Computed values

formula & symmetry & case & method & remark & result \\
\hline
inverse Heusler Fe2CoSi & F-43m & +2% biaxial strain in the (001) plane & PET-OMat-S (machine-learned potential) & - & energy difference ΔE with respect to the unstrained lattice 7.539 meV per atom; average in-plane stress (tensile positive) 5.424 GPa \\
Rb2AgBiBr6 & Fm-3m, No. 225 & uniaxially strained by +1% along [111] & PET-OMat-S (machine-learned potential) & - & energy difference ΔE with respect to the unstrained lattice 0.167 meV per atom; uniaxial stress (tension positive) 0.152 GPa \\
Sn5STe4 & Imm2, No. 44 & under biaxial strain of -1.5% in the (100) plane & PET-MAD-S 1.6 (machine-learned potential) & - & energy difference ΔE with respect to the unstrained lattice 2.822 meV per atom; average in-plane stress (tensile positive) -1.002 GPa \\
triclinic Ag2Mo2O7 & - & under biaxial strain of -1% in the (100) plane & GGA-PBEsol & - & energy difference ΔE with respect to the unstrained lattice 0.595 meV per atom; average in-plane stress (tensile positive) -0.719 GPa \\
CsY5S8 & C2/m & -2.4% biaxial strain in the (001) plane & r²SCAN & - & energy difference ΔE with respect to the unstrained lattice 10.94 meV per atom; average in-plane stress (tensile positive) -2.663 GPa \\
Ta4Rh & I4/m, No. 87 & under biaxial strain of +3% in the (001) plane, other dimensions fixed & r²SCAN & doubtful & energy difference ΔE with respect to the unstrained lattice 44.49 meV per atom \\
Fe3PtNi4 & Pmmm, No. 47 & uniaxially strained by -1% along [100] & PET-OMat-S (machine-learned potential) & - & energy difference ΔE with respect to the unstrained lattice 0.954 meV per atom; uniaxial stress (tension positive) -2.587 GPa \\
K4Na2SbBi & P-6m2 & -3.6% uniaxial strain along [1-100] & r²SCAN & - & energy difference ΔE with respect to the unstrained lattice 5.039 meV per atom; uniaxial stress (tension positive) -1.182 GPa \\
GeSb6S10 & R-3m, No. 166 & under biaxial strain of -1.5% in the (0001) plane & r²SCAN+rVV10 & - & energy difference ΔE with respect to the unstrained lattice 4.160 meV per atom; average in-plane stress (tensile positive) -1.853 GPa \\
Pb4SbAsBr2 & I-4m2, No. 119 & under biaxial strain of +3% in the (001) plane & MS0 & - & energy difference ΔE with respect to the unstrained lattice 14.73 meV per atom; average in-plane stress (tensile positive) 2.370 GPa \\
Ca3Au2Zn2Sb4 & P-3m1, No. 164 & under biaxial strain of -1.2% in the (0001) plane & PET-MAD-S 1.6 (machine-learned potential) & - & energy difference ΔE with respect to the unstrained lattice 3.266 meV per atom; average in-plane stress (tensile positive) -1.702 GPa \\
ilmenite-type ZnTiO3 & R-3, No. 148 & uniaxially strained by +0.5% along [0001] & rigid-ion Morse (force field) & - & energy difference ΔE with respect to the unstrained lattice 0.204 meV per atom; uniaxial stress (tension positive) 1.224 GPa \\
Ta5Nb3 & P4/mmm, No. 123 & under biaxial strain of +0.75% in the (001) plane & SOGGA & doubtful & energy difference ΔE with respect to the unstrained lattice 1.272 meV per atom \\
PbSnO3 & I4/mcm & +0.75% biaxial strain in the (001) plane & PET-MAD-S 1.6 (machine-learned potential) & - & energy difference ΔE with respect to the unstrained lattice 1.207 meV per atom; average in-plane stress (tensile positive) 1.889 GPa \\
KBe2BO3F2 & R-3c, No. 167 & +6.75% [11-20]/[0001] shear strain & MACE-MPA-0 (machine-learned potential) & - & energy difference ΔE with respect to the unstrained lattice 2.928 meV per atom; τ 1.123 GPa \\
KNiO6I & P312 & +2.4% uniaxial strain along [0001] & GGA-PBEsol & - & energy difference ΔE with respect to the unstrained lattice 0.927 meV per atom; uniaxial stress (tension positive) 1.192 GPa \\
Mg2Ag3Cd3 & P-6m2, No. 187 & uniaxially strained by -1.6% along [1-100] & PET-OMAD-S (machine-learned potential) & - & energy difference ΔE with respect to the unstrained lattice 1.295 meV per atom; uniaxial stress (tension positive) -1.368 GPa \\
PdAuAg2Sn6 & P2, No. 3 & [100] axis strained by +1.6%, remaining dimensions unchanged & PET-OMat-S (machine-learned potential) & doubtful: it relaxed to a cell whose proportions differ from the given one's by over 8% & energy difference ΔE with respect to the unstrained lattice 1.273 meV per atom; uniaxial stress (tension positive) 1.055 GPa \\
HfCoSi & Pnma, No. 62 & under biaxial strain of +1.2% in the (001) plane & PET-OMat-S (machine-learned potential) & - & energy difference ΔE with respect to the unstrained lattice 3.499 meV per atom; average in-plane stress (tensile positive) 3.192 GPa \\
Cd2Hg3S5 & R3m & -2.4% uniaxial strain along [1-100] & r²SCAN & - & energy difference ΔE with respect to the unstrained lattice 2.118 meV per atom; uniaxial stress (tension positive) -1.008 GPa \\
Ba2Zn2GeSn & P-6m2 & +3% uniaxial strain along [0001], other dimensions held & r²SCAN & doubtful & energy difference ΔE with respect to the unstrained lattice 4.573 meV per atom \\
In6AlP5Sb2 & R3m, No. 160 & under biaxial strain of -2.4% in the (0001) plane & MS-B86bl & - & energy difference ΔE with respect to the unstrained lattice 12.76 meV per atom; average in-plane stress (tensile positive) -3.072 GPa \\
La2Ni4ZnGa3 & P-4m2 & -2.4% uniaxial strain along [110] & GGA-PBEsol & doubtful & energy difference ΔE with respect to the unstrained lattice 0.095 meV per atom \\
SnCd3SeTe3 & Amm2, No. 38 & +3% [100]/[010] shear strain & r²SCAN-L & - & energy difference ΔE with respect to the unstrained lattice 1.029 meV per atom; τ 0.311 GPa \\